Simulation summary

tetragonal RhCo₄Ga₅ (110) surface in P4/mmm, 8.2 Å film
functional: HSE
density of states N(E) averaged over approximately E_F ± 0.2 eV: 0.202 states/eV per atom
spin polarization near the Fermi level: 4.06 %
maximum local spin moment: 1.804 Bohr magnetons

Hf4Ti8BiSb3 in Cm
functional: r²SCAN
average volume per atom: 19.7 Å3/atom

Li2PbGeS3Se in Cm
functional: EV93
remark: doubtful
hole eff. mass (directional harmonic avg.): 0.567 m_e

Hf2Si, (100) film, about 10 Å thick, with Ti for the outermost Hf
functional: HSE
theoretical band-gap energy: 0.00 eV

tetragonal LaRh₂GaGe in I4mm, In-for-Ga substitution, 1 in 5
functional: BLYP
density of states N(E) averaged over approximately E_F ± 0.4 eV: 0.543 states/eV per atom

monoclinic Sr₄Ca₃Au₂ (010) surface in C2/m, 8.3 Å film
functional: BEEF-vdW
remark: doubtful: it includes the strain energy of another functional's geometry
surface formation energy: 0.48 J/m^2

orthorhombic MgB₇ in Imma, Ga-for-B substitution (site 5 of 5), 1 in 56
functional: r²SCAN
ΔE_sub: 2.98 eV

cubic FeW₃ (110) surface in Fm3̄m, 8.7 Å film
functional: GGA-PBEsol
density of states N(E) averaged over approximately E_F ± 0.2 eV: 1.023 states/eV per atom
spin polarization near the Fermi level: 0.42 %
maximum local spin moment: 2.095 Bohr magnetons

tetragonal Ti₂Pt₂InBi (110) surface in I4̄2d, 6.6 Å film
functional: rMS-RPBEl
work function φ: 4.00 eV

orthorhombic CdHg₆SeTe₆ in Imm2, neutral Se antisite on the Hg site (site 3 of 3), 28-atom cell, from the pure elements
functional: PET-OMAD-S+D3(BJ) (machine-learned potential)
ΔE_f: 1.10 eV

monoclinic AgZnPS₂O₂ in C2
functional: GGA-PBEsol
incompressibility: 44 GPa

PdPt5Cu4 in P2/m
functional: r²SCAN
density of states N(E) averaged over approximately E_F ± 0.4 eV: 0.752 states/eV per atom